{"formula": "ZB gallium monoarsenide", "case": "ruthenium replacing gallium, lowest-energy configuration for each charge state", "xc": "HSE06", "remark": "the spin is unsure", "lowest eigenvalue of the elastic dipole tensor in charge state -1, with the Fermi level at the VBM (positive for lattice expansion) [eV]": -5.2, "elastic dipole tensor, middle principal component, q = -1, EF at VBM, positive if the defect expands the lattice [eV]": 1.4, "largest elastic dipole eigenvalue at charge -1, Fermi energy at the valence-band maximum (positive if the lattice expands) [eV]": 1.4}
{"formula": "2×1 dimer-reconstructed diamond(100) surface, one H per dimer atom", "case": "etch step Cl2(g) → 2 Cl (near the surface, with no covalent bond to it), with none of the surface's bonds parted (the first reaction of Cl2 near the C-C dimer bond of (*C)2(*CH)CH), 1.01 nm² slab cell", "xc": "r2SCAN+rVV10", "remark": "not checked against measurements; its electronic state is in doubt", "reaction energy ΔEr from the isolated reactants to the product [eV]": 1.02}
{"formula": "In impurity at the fcc-Cu Σ13(510)[001] STGB", "case": "most stable solute configuration, Γ = 1/0.98 atoms/nm²", "xc": "r²SCAN", "d_min(In-Cu) at the In solute [angstrom]": 2.68, "net atomic charge of the In solute (Bader) [e]": 0.50, "site volume of the In solute from Voronoi tessellation [Å³]": 15.7}
{"formula": "monoclinic zirconium(IV) oxide", "case": "gallium replacing zirconium complexed with fluorine replacing oxygen, charge +1, spin 1/2, on the O site with 3 Zr at a mean 2.09 Å, about C1 symmetry, nucleus: Ga with 5 O at 1.90 to 2.12 Å, part of the defect, 2.12 Å from the atom with the most spin", "xc": "DD-PBE0 on HSE06 geometries", "remark": "a lower, rearranged state exists; the isotropic part lacks core polarization", "⁶⁹Ga isotropic hyperfine coupling [MHz]": -53.1, "b(⁶⁹Ga) (axial hf term, A∥ = a + 2b) [MHz]": -0.79}